At the LAK on r²SCAN geometries level, a Zn atom (neighbours O at 1.93, 1.93 and 2.00 Å; nearest metal Ga at 2.83 Å; 2.03 Å from the defect) at an O vacancy (charge +1; the missing O was bonded to 1 Ga and 3 Zn; nearest metals Ga at 1.7 Å, Zn at 2.0 Å, Zn at 2.6 Å, Zn at 2.8 Å and Ga at 3.2 Å) in amorphous Ga-Zn oxide (Ga:Zn = 1:5) (remark: not checked against measurements; a learned potential made the glass; the isotropic part lacks core polarization; this form is never the stable one in HSE06) shows an isotropic ⁶⁷Zn hyperfine coupling constant of 93.0 MHz, a smallest-magnitude principal value of the ⁶⁷Zn hyperfine tensor of 83.0 MHz, a zinc-67 principal hyperfine parameter A of intermediate magnitude of 87.0 MHz and a ⁶⁷Zn hyperfine tensor eigenvalue of greatest magnitude of 111 MHz.
At the HSE06 on r²SCAN geometries level, a Zn atom (neighbours O at 1.96, 2.01 and 2.02 Å; H at 1.61 Å; nearest metal Zn at 2.78 Å; 1.61 Å from the defect) at an O vacancy holding one H (charge 0; as H on metal; the missing O was bonded to 1 In and 2 Zn; nearest metals Zn at 1.8 Å, Zn at 1.9 Å, In at 2.7 Å, Zn at 3.2 Å and Zn at 3.7 Å) in amorphous In-Zn-O with In:Zn = 1:1 (remark: not checked against measurements; a learned potential made the glass; the isotropic part lacks core polarization; this form is never the stable one in HSE06) shows an isotropic ⁶⁷Zn hyperfine coupling constant of 12.0 MHz, a smallest-magnitude principal value of the ⁶⁷Zn hyperfine tensor of 11.1 MHz, a zinc-67 principal hyperfine parameter A of intermediate magnitude of 11.6 MHz and a ⁶⁷Zn hyperfine tensor eigenvalue of greatest magnitude of 13.3 MHz.
At the LAK on r²SCAN geometries level, a Zn atom (neighbours O at 1.95, 1.97, 2.06 and 2.16 Å; nearest metal Zn at 2.55 Å; 3.5 Å from the defect) at an O vacancy holding one H (charge 0; as H on metal; the missing O was bonded to 1 In and 3 Zn; nearest metals Zn at 1.7 Å, Zn at 2.0 Å, Zn at 2.2 Å, In at 2.7 Å and Zn at 3.2 Å) in amorphous In-Zn-O with In:Zn = 1:5 (remark: not checked against measurements; a learned potential made the glass; the isotropic part lacks core polarization) shows an isotropic ⁶⁷Zn hyperfine coupling constant of 16.7 MHz, a smallest-magnitude principal value of the ⁶⁷Zn hyperfine tensor of 10.8 MHz, a zinc-67 principal hyperfine parameter A of intermediate magnitude of 15.3 MHz and a ⁶⁷Zn hyperfine tensor eigenvalue of greatest magnitude of 24.0 MHz.
According to r2SCAN meta-GGA, a Zn atom (neighbours O at 1.88, 1.88 and 1.90 Å; nearest metal Zn at 2.80 Å; 1.69 Å from the defect) at an O vacancy with one H 4.0 Å away (charge 0; as H on metal; the missing O was bonded to 1 Ga and 3 Zn; the metals nearest to the vacant site are Zn at 1.6 Å, Zn at 1.7 Å, Zn at 1.8 Å, Zn at 3.5 Å and Zn at 3.5 Å) in amorphous In-Ga-Zn oxide (In:Ga:Zn = 1:3:6) (remark: not checked against measurements; a learned potential made the glass; the isotropic part lacks core polarization; this form is never the stable one in HSE06) has an isotropic ⁶⁷Zn hyperfine coupling constant of -12.4 MHz, a smallest-magnitude principal value of the ⁶⁷Zn hyperfine tensor of -5.9 MHz, a zinc-67 principal hyperfine parameter A of intermediate magnitude of -14.3 MHz and a ⁶⁷Zn hyperfine tensor eigenvalue of greatest magnitude of -17.1 MHz.
According to r2SCAN meta-GGA, a Zn atom (neighbours O at 1.89, 1.90, 2.03 and 2.04 Å; nearest metal In at 2.87 Å; 7.02 Å from the defect) at an O vacancy holding one H (charge 0; as H on metal; the missing O was bonded to 1 In, 1 Ga and 1 Zn; nearest metals In at 2.1 Å, Zn at 2.1 Å, Ga at 3.0 Å, Ga at 3.5 Å and Zn at 3.7 Å) in amorphous InGaZnO4 of low density (4.75 g/cm³) (remark: not checked against measurements; a learned potential made the glass; the isotropic part lacks core polarization; this form is never the stable one in HSE06) has an isotropic ⁶⁷Zn hyperfine coupling constant of 3.9 MHz, a smallest-magnitude principal value of the ⁶⁷Zn hyperfine tensor of 2.4 MHz, a zinc-67 principal hyperfine parameter A of intermediate magnitude of 3.4 MHz and a ⁶⁷Zn hyperfine tensor eigenvalue of greatest magnitude of 5.9 MHz.
At the r2SCAN meta-GGA level, a Zn atom (neighbours O at 1.94, 1.98, 2.05, 2.22 and 2.27 Å; nearest metal Ga at 3.12 Å; 3.34 Å from the defect) at an O vacancy with one H 3.6 Å away (charge 0; as H on metal; the missing O was bonded to 2 Ga and 1 Zn; the metals nearest to the vacant site are Ga at 1.6 Å, Ga at 1.8 Å, Zn at 2.1 Å, Ga at 3.2 Å and Ga at 3.3 Å) in amorphous Ga-Zn oxide (Ga:Zn = 2:1) (remark: not checked against measurements; a learned potential made the glass; the isotropic part lacks core polarization; this form is never the stable one in HSE06) shows an isotropic ⁶⁷Zn hyperfine coupling constant of 13.4 MHz, a smallest-magnitude principal value of the ⁶⁷Zn hyperfine tensor of 11.9 MHz, a zinc-67 principal hyperfine parameter A of intermediate magnitude of 12.6 MHz and a ⁶⁷Zn hyperfine tensor eigenvalue of greatest magnitude of 15.7 MHz.
According to LAK on r²SCAN geometries, a Zn atom (neighbours O at 1.94, 2.01, 2.04 and 2.07 Å; nearest metal Zn at 2.89 Å; 5.28 Å from the defect) at an O vacancy (charge +1; the missing O was bonded to 2 Ga and 1 Zn; nearest metals Ga at 1.9 Å, Zn at 2.3 Å, Ga at 2.4 Å, Zn at 3.1 Å and Ga at 3.5 Å) in amorphous In-Ga-Zn-O (In:Ga:Zn = 1:1:2) (remark: not checked against measurements; a learned potential made the glass; the isotropic part lacks core polarization; this form is never the stable one in HSE06) has an isotropic ⁶⁷Zn hyperfine coupling constant of 24.5 MHz, a smallest-magnitude principal value of the ⁶⁷Zn hyperfine tensor of 23.3 MHz, a zinc-67 principal hyperfine parameter A of intermediate magnitude of 23.9 MHz and a ⁶⁷Zn hyperfine tensor eigenvalue of greatest magnitude of 26.2 MHz.
According to r2SCAN meta-GGA, a Zn atom (neighbours O at 1.92, 1.93 and 1.95 Å; nearest metal In at 2.86 Å; 1.81 Å from the defect) at an O vacancy with one H 2.4 Å away (charge 0; as H on metal; the missing O was bonded to 2 In and 1 Zn; the metals nearest to the vacant site are In at 1.8 Å, Zn at 1.8 Å, In at 2.4 Å, In at 3.1 Å and Zn at 3.7 Å) in amorphous In-Zn-O with In:Zn = 1:2 (remark: not checked against measurements; a learned potential made the glass; the isotropic part lacks core polarization; this form is never the stable one in HSE06) has an isotropic ⁶⁷Zn hyperfine coupling constant of 95.0 MHz, a smallest-magnitude principal value of the ⁶⁷Zn hyperfine tensor of 83.0 MHz, a zinc-67 principal hyperfine parameter A of intermediate magnitude of 88.0 MHz and a ⁶⁷Zn hyperfine tensor eigenvalue of greatest magnitude of 113 MHz.